(001) CoCu3 surface (Cmcm), 5.3 Å thick layer by DFT (PBEsol) -> work function 4.78 eV